{"formula": "one added water molecule (whole or as two hydroxyls) in amorphous InGaZnO4 (cooled at 270 K/ps)", "case": "at a site beside a void where it rests at charge 0 as two hydroxyls, with O bonded to Zn at 2.12 Å, In at 2.20 Å, In at 2.26 Å, and O bonded to Zn at 1.92 Å, In at 2.10 Å", "xc": "r²SCAN", "remark": "a learned potential made the glass; not checked against measurements, and a related check on crystals missed; one site in one model; includes a lasting rearrangement of the glass", "dissociation energy ΔE_diss (intact molecule → two hydroxyls) [eV]": -0.89}